First-principles data

We ran r²SCAN on HfBe5 (P6/mmm) and found that its single-crystal elastic constant C11 is 267 GPa, its single-crystal elastic constant C12 is 89.4 GPa, its single-crystal elastic constant C13 is 50.6 GPa, its single-crystal elastic constant C33 is 292 GPa and its single-crystal elastic constant C44 is 174 GPa.